Formula & System & Theory & Remark & Result \\
\hline
TS(NiCl$_{2}$ + N$_{2}$H$_{4}$ → Ni(NH$_{2}$)$_{2}$Cl$_{2}$, gas-phase oxidative addition) & on the S = 0 spin surface & ωB97X-V & spin-contaminated & magnitude of the imaginary vibrational frequency 367 1/cm; Σq_Hirshfeld (atoms of reactant 1) -0.32 e; absolute value of the total spin population summed over the first reactant's atoms 0.01 \\
first-order saddle point on the gas-phase ligand-exchange pathway from W(CH$_{3}$)$_{6}$ + BH$_{3}$ to WH(CH$_{3}$)$_{5}$ + BH$_{2}$CH$_{3}$ & on the S = 0 spin surface & ωB97X-V & - & magnitude of the imaginary vibrational frequency 131 1/cm; Σq_Hirshfeld (atoms of reactant 1) 0.09 e \\
first transition state in the aqueous cleavage of the In-O bond of In(OH)2(H2O)-OGa(OH)2(H2O) (a cluster model of an oxide of In, Ga, Zn or Sn, such as IGZO or ITO) by H3PO4 & 3 further explicit waters, etchant at 1 mol/L, a path on which the metal first binds the new group; at this point: In-O forms & B3LYP-D4/C-PCM & - & magnitude of the imaginary vibrational frequency 73 1/cm; forming In–O bond distance 2.575 Å \\
transition state of the gas-phase insertion TaH3Cp2 + SiF2 → TaH2(SiHF2)Cp2 & on the S = 0 spin surface & ωB97X-D3(BJ) & - & magnitude of the imaginary vibrational frequency 163 1/cm; Σq_Hirshfeld (atoms of reactant 1) 0.28 e \\
WF$_{6}$ + Si(OH)(OSiH$_{3}$)$_{3}$ → W(OH)F$_{5}$ + SiF(OSiH$_{3}$)$_{3}$ transition state (gas phase) & singlet path; second reactant: a molecular model of a lone silanol; surface modeled: silica & ωB97X-D3(BJ) & - & magnitude of the imaginary vibrational frequency 42 1/cm; Σq_Hirshfeld (atoms of reactant 1) 0.00 e \\
the transition state of the gas-phase protolysis Rh(C2H4)2Cp + HBr → Rh(C2H4)2Br + CpH & singlet path & ωB97X-D3(BJ) & - & magnitude of the imaginary vibrational frequency 310 1/cm; Σq_Hirshfeld (atoms of reactant 1) 0.52 e \\
the transition state of the gas-phase reaction Hf(MeCp)2(CH3)2 + cyclo[OSiH2OSiH2] → Hf(OSiH2OSiH2(cyclo[C(CH3)CHCHCHCH]))(MeCp)(CH3)2 & singlet path; second reactant: a molecular model of a siloxane ring of two Si; surface modeled: silica & ωB97X-D3(BJ) & - & magnitude of the imaginary vibrational frequency 146 1/cm; Σq_Hirshfeld (atoms of reactant 1) 0.21 e \\
transition state of the gas-phase abstraction Al(CH3CH(CH3)O)(CH3)2 + CF3 → Al(CH3CH(CH3)O)(CH2)(CH3) + CHF3 & doublet pathway & ωB97X-D3(BJ) & - & magnitude of the imaginary vibrational frequency 1665 1/cm; Σq_Hirshfeld (atoms of reactant 1) 0.03 e; excess of spin-up over spin-down electrons on the first reactant's atoms 0.49 \\
the transition state of the gas-phase ligand exchange Hf(N(CH3)2)3Cp + AlH3 → HfH(N(CH3)2)3 + AlH2Cp & singlet path, step 1 of 2 & ωB97X-D3(BJ) & - & magnitude of the imaginary vibrational frequency 68 1/cm; length of the additional Hf-Al bond between the two reactants 3.26 Å; Hf–Al Mayer BO (additional inter-reactant bond) 0.20; Σq_Hirshfeld (atoms of reactant 1) 0.18 e \\
abstraction TS for W(CH$_{3}$)$_{6}$(g) + CH$_{3}$(g) → W(CH$_{2}$)(CH$_{3}$)$_{5}$(g) + CH$_{4}$(g) & doublet pathway & ωB97X-D3(BJ) & - & magnitude of the imaginary vibrational frequency 1543 1/cm; Σq_Hirshfeld (atoms of reactant 1) -0.02 e; excess of spin-up over spin-down electrons on the first reactant's atoms 0.46 \\
the transition state of the gas-phase ligand exchange Mo(N(CH3)2)4 + Si2H6 → MoH(N(CH3)2)3 + CH3N(CH3)SiH2SiH3 & triplet path, step 1 of 2 & ωB97X-D3(BJ) & - & magnitude of the imaginary vibrational frequency 65 1/cm; length of the additional Mo-Si bond between the two reactants 2.89 Å; Mo–Si Mayer BO (additional inter-reactant bond) 0.21; Σq_Hirshfeld (atoms of reactant 1) 0.12 e; excess of spin-up over spin-down electrons on the first reactant's atoms 1.95 \\
first transition state in the aqueous cleavage of the Sn-O bond of Sn(CH3)(OH)2-OSn(OH)2CH3 (a cluster model of a tin-oxo resist) by HF2⁻ with NH4⁺ & 3 further explicit waters, etchant at 1 mol/L, its parts already together, a path on which the metal first binds the new group; at this point: Sn-F forms & B3LYP-D4/C-PCM & - & magnitude of the imaginary vibrational frequency 40 1/cm \\
first-order saddle point on the gas-phase ligand-exchange pathway from Mo(CH$_{2}$CHCH$_{2}$)$_{4}$ + BH$_{3}$ to MoH(CH$_{2}$CHCH$_{2}$)$_{3}$ + BH$_{2}$CH$_{2}$CHCH$_{2}$ & spin multiplicity 1, reaction step 1/2 & ωB97X-D3(BJ) & - & magnitude of the imaginary vibrational frequency 275 1/cm; Σq_Hirshfeld (atoms of reactant 1) 0.53 e \\
saddle point for gas-phase formation of SiHClFSiF$_{3}$ from SiF$_{4}$ and SiHCl by insertion & on the S = 0 spin surface & ωB97X-D3(BJ) & - & magnitude of the imaginary vibrational frequency 183 1/cm; Σq_Hirshfeld (atoms of reactant 1) -0.14 e \\
TS(CuCl + GeH$_{4}$ → CuH(GeH$_{3}$)Cl, gas-phase oxidative addition) & on the S = 1 surface & ωB97X-D3(BJ) & - & magnitude of the imaginary vibrational frequency 1030 1/cm; Σq_Hirshfeld (atoms of reactant 1) 0.08 e; excess of spin-up over spin-down electrons on the first reactant's atoms 1.26 \\
the transition state of the gas-phase abstraction Si(OCH3)4 + O → Si(OCH2)(OCH3)3 + OH & triplet path & ωB97X-D3(BJ) & - & magnitude of the imaginary vibrational frequency 939 1/cm; Σq_Hirshfeld (atoms of reactant 1) 0.13 e; excess of spin-up over spin-down electrons on the first reactant's atoms 0.47 \\
SiH$_{2}$I$_{2}$ + PH$_{3}$ → PH$_{2}$SiHI$_{2}$ + H$_{2}$ TS (protolysis, gas phase) & on the S = 0 spin surface & ωB97X-D3(BJ) & - & magnitude of the imaginary vibrational frequency 1634 1/cm; length of the additional H-P bond between the two reactants 2.17 Å; H–P Mayer BO (additional inter-reactant bond) 0.14; Σq_Hirshfeld (atoms of reactant 1) -0.23 e \\
fifth transition state in the aqueous cleavage of the Si-N bond of Si(NH2)3-N(CH3)SiH3 (a cluster model of SiCN) by HF with H3O⁺ & 3 further explicit waters, etchant at 1 mol/L, its parts already together, associative path; at this point: H transfer & B3LYP-D4/C-PCM & - & magnitude of the imaginary vibrational frequency 712 1/cm \\
second transition state in the aqueous cleavage of the In-O bond of In(OH)2(H2O)-OIn(OH)2(H2O) (a cluster model of In2O3) by oxalic acid & 3 further explicit waters, etchant at 1 mol/L, a path on which the metal first binds the new group; at this point: In-O forms & B3LYP-D4/C-PCM & - & magnitude of the imaginary vibrational frequency 87 1/cm; forming In–O bond distance 2.840 Å \\
oxidative addition (OA) saddle point of the gas-phase reaction IrCl3 + CH4 → IrH(CH3)Cl3 & triplet channel & ωB97X-D3(BJ) & - & magnitude of the imaginary vibrational frequency 714 1/cm; Σq_Hirshfeld (atoms of reactant 1) -0.15 e; excess of spin-up over spin-down electrons on the first reactant's atoms 1.86 \\
oxidative addition (OA) saddle point of the gas-phase reaction Mo(CO)5 + HBr → MoHBr(CO)5 & reaction step 2 of 2 on the singlet potential energy surface & ωB97X-D3(BJ) & - & magnitude of the imaginary vibrational frequency 639 1/cm; Σq_Hirshfeld (atoms of reactant 1) 0.14 e \\
abstraction TS for BBr$_{3}$(g) + GeH$_{3}$(g) → BBr$_{2}$(g) + GeH$_{3}$Br(g) & doublet pathway & ωB97X-D3(BJ) & - & magnitude of the imaginary vibrational frequency 112 1/cm; length of the additional B-Ge bond between the two reactants 2.75 Å; B–Ge Mayer BO (additional inter-reactant bond) 0.23; Σq_Hirshfeld (atoms of reactant 1) -0.18 e; excess of spin-up over spin-down electrons on the first reactant's atoms 0.85 \\